Calculated properties

(0001) surface of fluorinated α-Al2O3, 15.3 F atoms/nm², reaction Al* + F* + SiI4(g) → AlI* + SiFI3(g) at a top Al atom (originally bonded to 3 O and 3 F), surface area of 1.37 nm² per cell by r2SCAN+rVV10 (remark: not checked against measurements) → energy of reaction for ligand uptake 1.35 eV